compound & space group & case & functional & remark & result \\
\hline
gas-phase ligand exchange via proton transfer HfI$_{4}$ + CH$_{3}$C(O)OH → Hf(CH$_{3}$C(O)O)I3 + HI & - & - & r²SCAN-D4//ωB97X-D3(BJ) & the same calculation in ωB97M-V missed its lab check on activation energies & activation enthalpy at 298 K (from separated reactants, singlet path) -9.2 kJ/mol \\
NbSi$_{2}$ & P6$_{2}$22 & platinum interstitial & PBEsol on r²SCAN geometries & not checked against measurements & solution energy (against bulk Pt) 2.41 eV \\
bare Si(111), with adatoms and rest atoms (2×2) & - & Hf atom (bonded to 4 Cl, and to Si of the surface) of intact adsorbed HfCl4, coverage 0.65 per nm² & r²SCAN ΔSCF on r²SCAN+rVV10 geometries & not checked against measurements; the real surface's full reconstruction is left out; partly dissociated, with a bond stretched by over 18%; at best metastable, as a reacted form is lower; less sure, as electrons probably drifted into a level that the hole pulls down; less sure for a transition metal in a compound & core-level Hf 4f7/2 binding-energy shift (relative to Hf bonded to 4 Cl in gaseous HfCl4) -2.55 eV; final-state (screening) part of the Hf 4f7/2 shift (relative to Hf bonded to 4 Cl in gaseous HfCl4) -2.28 eV \\
otherwise H-passivated Si(110) surface & - & reaction Ge2H5* + H* → GeH2* + GeH4(g) (elimination from an adsorbed fragment; the group's GeH3 leaves with the other site's H, and its Ge atom bonds to that site) at two bonded surface atoms (Ge-Ge2H5 and Ge-H), in-plane supercell area of 1.25 nm² & transition-state theory on RPBE//r²SCAN+rVV10 & not checked against measurements; the saddle may be that of another motion; this method's largest rise lies between other states & log10 of the rate constant of crossing the barrier in s⁻¹ (400 °C) 0.7; log10 of the rate constant of crossing the barrier in s⁻¹ (600 °C) 3.9; log10 of the rate constant of crossing the barrier in s⁻¹ (800 °C) 5.9; log10 of the rate constant of crossing the barrier in s⁻¹ (1000 °C) 7.3 \\
B1 MgO & - & magnesium-site nickel, charge -1, spin 1/2, about D2h symmetry, nucleus: Mg with 6 O at 1.99 to 2.12 Å, 4.23 Å from the atom with the most spin, mean of 2 alike & PBEsol on HSE06 geometries & not a gapped ground state in this method & quadrupole coupling eQVzz/h of ²⁵Mg -5.23 MHz; net spin on the atom (in its Voronoi cell) 0.001 electrons \\
amorphous 1:3:6 indium-gallium-zinc oxide & - & Zn atom (with a share of the trapped electrons; neighbours O at 2.00, 2.04 and 2.09 Å; nearest metal Ga at 2.37 Å; 5.36 Å from the defect) at an O vacancy holding one H (charge -1; as H on metal; the missing O was bonded to 2 Ga and 2 Zn; nearest metals Zn at 1.8 Å, Zn at 2.2 Å, Ga at 2.7 Å, Ga at 3.1 Å and Ga at 3.4 Å) & LAK on r²SCAN geometries & such values missed their lab check; a learned potential made the glass; it may ionize in a larger cell; metals trap two of the electrons, and in HSE06 such forms are almost never as stable as charge +1 & quadrupole coupling C_Q of ⁶⁷Zn 31.6 MHz; field-gradient asymmetry η 0.54 \\
bare Cu2O(111) & - & surface Cu atom (bonded to O, and to C of the adsorbate; 0.7 Å below the adsorbate-free surface's top heavy atom) beside reacted SiMe3Cl (split into C3H9Si (on Cu and O) and Cl (on Cu)), coverage 0.81 per nm² & r²SCAN+rVV10 & another termination may be more stable; the surface is metastable, as it has a lower form; includes a rearrangement of the slab; other products may be lower & bond length Cu-O 1.91 Å; bond length Cu-C (to the adsorbate) 2.31 Å \\
amorphous SiO$_{2}$ with 2.1 OSiMe3 and 2.1 OH groups per nm² & - & recoil ejection of OH from the surface, outward momentum normal to the surface imparted to the entire OH moiety, attached via 1 O–Si bond with its O lying 4.09 Å beneath the topmost atom, 1.45 nm² simulation cell, 0 K & r²SCAN & a learned potential made the glass & length of its O-Si bond to the surface (before the kick) 1.62 Å; O-H bond length within the group (before the kick) 0.97 Å; total Bader charge of the group (before the kick) -0.80 e; Bader charge of the kicked O (before the kick) -1.49 e; mean Bader charge of the Si bonded to it (before the kick) 3.22 e \\
adsorbed Si atom on the Rh(110) surface & - & 1.6 × 10¹⁴ Si atoms/cm², lowest-energy position & rev-vdW-DF2 & - & vibrational frequency of Si in the fixed host (lowest of three modes) 128 cm⁻¹; vibrational frequency of Si in the fixed host (middle of three modes) 230 cm⁻¹; vibrational frequency of Si in the fixed host (highest of three modes) 311 cm⁻¹ \\
theta-Al$_{2}$O$_{3}$ & - & aluminum-site silicon, Al site surrounded by 4 O atoms averaging 1.77 Å away, m$_{tot}$(q = 0) = 1 μB, m$_{tot}$(q = -1) = 0 μB & r²SCAN + one-dimensional multiphonon theory with HSE06 coupling & one charge is never the lowest (negative U); such values missed their lab check badly, and real capture can be far faster & direct multiphonon capture cross-section at 300 K (electron capture at charge 0) 2.9e-18 cm² \\
Al & Fm-3m & vacancy-assisted iridium migration, substituting for Al, as a complex with a vacant Al site & r²SCAN & this method missed its lab check on differences between solutes & activation energy of diffusion with equilibrium vacancies 2.45 eV; activation energy of diffusion at a fixed vacancy concentration 1.71 eV \\
TiF4 adsorbed on Si-terminated C54-TiSi2(111) precovered with 17.6 H per nm² & - & 1.36 nm² cell & RPBE//rev-vdW-DF2 & the same calculation in rev-vdW-DF2 missed its lab check on clean surfaces; the surface itself rearranges; the layer has a lower arrangement that the search missed; the search may have missed a lower arrangement of the layer; may include a further rebuilding of the surface & adsorption energy (negative if bound) 0.11 eV; change in adsorption energy from the clean surface (positive if weaker) 0.02 eV \\